- KAg2SbBr6 [#146]: r²SCAN+rVV10 Ag–Br nearest-neighbor distance 2.76 Å, Sb–Br nearest-neighbor distance 2.76 Å, K–Br nearest-neighbor distance 3.18 Å
- CaPd3Si2 [#191]: r²SCAN Pd–Si nearest-neighbor distance 2.47 Å, Ca–Si nearest-neighbor distance 3.24 Å
- Sc4SiC2Bi [#187]: r²SCAN Sc–C nearest-neighbor distance 2.26 Å, Sc–Si nearest-neighbor distance 2.88 Å, Sc–Bi nearest-neighbor distance 3.21 Å
- Ta3Ni4 [#139]: r²SCAN Ta–Ni nearest-neighbor distance 2.57 Å
- NaLi2CeI6 [#146]: r²SCAN+U Li–I nearest-neighbor distance 2.98 Å, Ce–I nearest-neighbor distance 3.15 Å, Na–I nearest-neighbor distance 3.16 Å
- Sr3Mn4O12 [P-3m1]: r²SCAN+U Mn–O nearest-neighbor distance 1.87 Å, Sr–O nearest-neighbor distance 2.69 Å
- SnGeMoO6 [#102]: r²SCAN Ge–O nearest-neighbor distance 1.90 Å, Mo–O nearest-neighbor distance 2.00 Å, Sn–O nearest-neighbor distance 2.04 Å
- Pt2CuAl [#123]: r²SCAN Pt–Al nearest-neighbor distance 2.64 Å, Pt–Cu nearest-neighbor distance 2.64 Å